Within LAK on r2SCAN geometries, a Zn atom (bonded to 4 O; 3.72 Å from the defect) at an O vacancy holding two H (charge 0; as two H on metals; the missing O was bonded to 3 In and 1 Zn; nearest metals Zn at 2.3 Å, In at 2.3 Å, In at 2.4 Å, In at 2.5 Å and In at 3.0 Å) in a-In–Ga–Zn–O with cation ratio In:Ga:Zn = 1:3:6 (remark: such values missed their lab check; a learned potential made the glass) is found to have a ⁶⁷Zn quadrupolar coupling constant C_Q of -23.3 MHz. A Zn atom (bonded to 4 O at 1.93 to 2.10 Å) in amorphous indium-zinc oxide (1:5 In:Zn) (defect-free, melt-quenched sample 6) was studied in r²SCAN (remark: such values missed their lab check; a learned potential made the glass), where its ⁶⁷Zn quadrupolar coupling constant C_Q equals -23.5 MHz and its EFG asymmetry parameter η equals 0.76.